First-principles data

We ran HSE06 on neutral O in an interstitial position in Cs3IrF6 [No. 12] (30-atom cell) and found that its calculated largest Eg near the Fermi energy is 1.532 eV, its calculated electronic gap between occupied and empty levels is 1.369 eV and its total magnetization of the cell is 2 μ_B.
When a neutral Ge-site vacancy (site 1 of 4) in Ba3Ir4Ge16 [No. 69] (46-atom cell, from the pure elements) is calculated with r2SCAN+D3(BJ) (remark: doubtful: it includes the strain energy of another functional's geometry), the E_form is 0.8 eV.
We ran PBEsol+SOC on a (001)-oriented plutonium dodecaboride surface [No. 225] (7.4 Å film) and found that its D(E) averaged from about 0.2 eV below to about 0.2 eV above EF is 0.518 states/eV per atom, its largest local magnetic moment (spin contribution) is 3.967 μ_B and its max. abs. orbital moment on a single atom is 1.412 μ_B.
We ran PBEsol on a neutral Ge-on-As antisite in Cs2GeAs2 [Ibam] (30-atom cell) and found that its total magnetization of the cell is 1 μ_B and its largest local magnetic moment (spin contribution) is 0.248 μ_B.